Computed values

Calculations on MgNiPdO<sub>4</sub> (P2/m, No. 10) with r2SCAN+U with the gap of HSE06, with independent particles yield a k<sub>film</sub>(248 nm) of 1.36 and a film refractive index at 248 nm of 2.95. With r2SCAN, we obtain for Ni<sub>2</sub>FeS<sub>3</sub> (P-62m, No. 189) a shear modulus G of 40 GPa and an elastic modulus (E) of 107 GPa.